Computed values

formula	symmetry	case	functional	remark	result
CdMgP₄Si₂	I-4	substitutional Cu on the Cd site	the study of a defect (r²SCAN, against HSE06's band edges)	-	defect formation energy (DFE) with E_F at the center of the band gap, under defect-favoring growth conditions 0.59 eV; ΔH_f of the defect at E_F = E_VBM + E_g/2 on its energetically preferred site, in its most favorable growth limit 0.59 eV
Fe5Ga3	Cmmm	(111) surface	r2SCAN	-	surface energy 1.7 J m⁻²
BiSbSiZn	R3m	-	PBEsol	-	net magnetization 0.0 μB per atom
RuB	P-6m2	dilute Fe solute	PBEsol	-	Fe solution enthalpy 0.19 eV; dissolution energy of iron at saturation 0.67 eV; misfit volume of Fe -3.4 Å3
Mg₆O₈Ti	Fm-3m	-	r²SCAN+U	-	bulk elastic modulus 148 GPa
ClPrTe	P4/nmm	-	r²SCAN+rVV10	-	E_f -2.2 eV atom⁻¹
GeO₆SrTe	P312	neutral O vacancy, μ_O at the O-rich limit	HSE06	-	E_form 2.9 eV
Fe₅Ga₂Si	I4/mmm	double counting: fixed, kelvin: 600	r²SCAN+DMFT at 600 K with a fixed double counting, paramagnetic	-	band gap of the paramagnetic state from DMFT 0.0 eV
AlTaO4	Pbcn	interstitial C	r²SCAN, against HSE06's band edges	-	E_C − E_D 1.48 eV; acceptor charge transition level referenced to the VBM 4.00 eV; deepest defect transition level, from the nearer of the VBM and CBM 2.04 eV
C4H10N2S	P21/c	-	r²SCAN+rVV10	-	shear elastic modulus 4 GPa; E-modulus 11 GPa
Au₂Cu	I4/mmm	-	r2SCAN	-	shear elastic modulus 27 GPa; E-modulus 77 GPa
Cl₂FTb	C2/c	-	HSE06	4f levels left out	calculated bandgap energy 6.3 eV